Simulation summary

monoclinic ScBr2Cl (C2/m) was studied in r²SCAN+rVV10, where its effective electron mass in the b direction equals 2.0 mₑ, its electron m* at 3° relative to the a axis equals 2.6 mₑ and its electron m* at 3° relative to the a–b plane normal equals 4.1 mₑ.

Within r²SCAN+rVV10, triclinic C26H36Al2Cl6N2 (P-1) is found to have a conduction-band effective mass at 18° from [101] of 47 mₑ.

Within DFT (r2SCAN), Li2AgBrCl2 (Cmc21) is found to have an effective electron mass in the c direction of 0.45 mₑ, an effective electron mass in the b direction of 0.47 mₑ and a conduction-band effective mass along a of 0.51 mₑ.

Within r²SCAN+rVV10, orthorhombic C6H8N2NiO4S (Cmcm) is found to have an effective electron mass in the c direction of 12 mₑ.

NiCoCrO4 (P4122) was studied in r²SCAN+U, where its m_e* (∥ ab) equals 4.4 mₑ and its effective electron mass in the c direction equals 9.8 mₑ.

Within r²SCAN+rVV10, LiNb6Cl19 (Pmma) is found to have an effective electron mass in the c direction of 8.7 mₑ, a conduction-band effective mass along a of 10 mₑ and an effective electron mass in the b direction of 15 mₑ.

Sr3HgPtO6 (R-3c) was studied in DFT (r2SCAN), where its m_e* (∥ ab) equals 0.55 mₑ and its effective electron mass in the c direction equals 0.41 mₑ.

orthorhombic SrLaAgSe3 (Cmcm) was studied in r²SCAN+rVV10, where its conduction-band effective mass along a equals 0.55 mₑ, its effective electron mass in the b direction equals 1.4 mₑ and its effective electron mass in the c direction equals 1.4 mₑ.

Within DFT (r2SCAN), Rb3NaPbO4 (P21/c) is found to have an effective electron mass in the b direction of 0.48 mₑ, a conduction-band effective mass at 13° from [10−1] of 0.50 mₑ and a conduction-band effective mass at 12° from [101] of 0.51 mₑ.

Within r²SCAN+rVV10, monoclinic CuInTeS (Cc) is found to have a m_e* at 2° from the (100) plane normal of 0.084 mₑ, an effective electron mass in the b direction of 0.092 mₑ and an effective electron mass at 2° to the c direction of 0.10 mₑ.

monoclinic Am(IO3)3 (P21/c) was studied in DFT (r2SCAN), where its electron m* at 2° relative to the a axis equals 13 mₑ.

orthorhombic Mg2PaOsO8 (Cmmm) was studied in DFT (r2SCAN), where its effective electron mass in the b direction equals 1.8 mₑ, its conduction-band effective mass along a equals 4.1 mₑ and its effective electron mass in the c direction equals 47 mₑ.

BaTi3(BO3)4 (C2) was studied in r²SCAN+U, where its effective electron mass in the b direction equals 43 mₑ and its electron m* at 3° relative to the a axis equals 44 mₑ.

Within r²SCAN+rVV10, monoclinic Rb6Cl5F (C2/m) is found to have an electron m* at 10° relative to the a–b plane normal of 0.45 mₑ and an electron mass transverse to that direction of 0.44 mₑ.

monoclinic RbCuIrCl6 (C2) was studied in r²SCAN+rVV10, where its conduction-band effective mass at 9° from [101] equals 15 mₑ, its effective electron mass in the b direction equals 17 mₑ and its conduction-band effective mass at 17° from [10−1] equals 50 mₑ.

Within r²SCAN+rVV10, rhombohedral La7BBr12 (R-3) is found to have a m_e* (∥ ab) of 3.0 mₑ and an effective electron mass in the c direction of 0.47 mₑ.

C4H12F10N2Th2 (P21/c) was studied in r²SCAN+rVV10, where its effective electron mass in the b direction equals 11 mₑ and its effective electron mass in the c direction equals 38 mₑ.

Within DFT (r2SCAN), rhombohedral BaZnF6 (R-3m) is found to have a m_e* (∥ ab) of 7.7 mₑ.

Cs4Mn3F10 (I4/mmm) was studied in r²SCAN+U, where its m_e* (∥ ab) equals 0.46 mₑ and its effective electron mass in the c direction equals 0.47 mₑ.

tetragonal Li2BeI4 (I-42m) was studied in r²SCAN+rVV10, where its m_e* (∥ ab) equals 0.52 mₑ and its effective electron mass in the c direction equals 0.57 mₑ.

Within r²SCAN+rVV10, rhombohedral Cs3Sm3PuS8 (R-3m) is found to have a m_e* (∥ ab) of 7.3 mₑ.

monoclinic BaNb(PO4)2 (C2/m) was studied in DFT (r2SCAN), where its electron m* at 2° relative to the a–b plane normal equals 20 mₑ and its electron mass transverse to that direction equals 5.6 mₑ.

monoclinic TlSbB2O6 (Cc) was studied in DFT (r2SCAN), where its effective electron mass in the c direction equals 0.75 mₑ, its electron effective mass perpendicular to the bc plane equals 1.2 mₑ and its effective electron mass in the b direction equals 4.6 mₑ.

monoclinic CuGa(SO4)2 (C2/m) was studied in DFT (r2SCAN), where its effective electron mass in the b direction equals 0.45 mₑ, its conduction-band effective mass at 2° from [101] equals 0.48 mₑ and its conduction-band effective mass at 7° from [10−1] equals 0.85 mₑ.

Within r²SCAN+rVV10, monoclinic NaPbAuS2 (P2/c) is found to have an effective electron mass in the b direction of 0.26 mₑ, an electron m* at 14° relative to the a–b plane normal of 0.33 mₑ and an electron m* at 14° relative to the a axis of 0.45 mₑ.

triclinic C12H19BiCl2N2 (P-1) was studied in r²SCAN+rVV10, where its conduction-band effective mass at 16° from [11−1] equals 2.1 mₑ, its electron m* at 17° relative to the a axis equals 5.4 mₑ and its conduction-band effective mass at 10° from [011] equals 21 mₑ.

monoclinic Na3AcNp2Te6 (C2/m) was studied in r²SCAN+rVV10, where its effective electron mass in the b direction equals 0.32 mₑ, its m_e* at 6° from the (100) plane normal equals 0.51 mₑ and its effective electron mass at 6° to the c direction equals 0.66 mₑ.

Within DFT (r2SCAN), hexagonal RaReH9 (P63/mmc) is found to have a m_e* (∥ ab) of 2.1 mₑ and an effective electron mass in the c direction of 0.81 mₑ.

Within DFT (r2SCAN), trigonal GdTbO2Se (P3m1) is found to have a m_e* (∥ ab) of 0.86 mₑ and an effective electron mass in the c direction of 0.94 mₑ.

Within DFT (r2SCAN), CsRbGa2As2O7 (Imm2) is found to have a conduction-band effective mass along a of 0.74 mₑ, an effective electron mass in the b direction of 1.1 mₑ and an effective electron mass in the c direction of 4.0 mₑ.

Within r²SCAN+rVV10, monoclinic ordered TeBr0.5Cl0.5 (C2/m) is found to have an effective electron mass in the b direction of 0.16 mₑ, a conduction-band effective mass along a of 0.37 mₑ and an effective electron mass along c* of 9.7 mₑ.

Within DFT (r2SCAN), trigonal Rb3AcSb2O6 (P-3m1) is found to have a m_e* (∥ ab) of 0.78 mₑ and an effective electron mass in the c direction of 2.2 mₑ.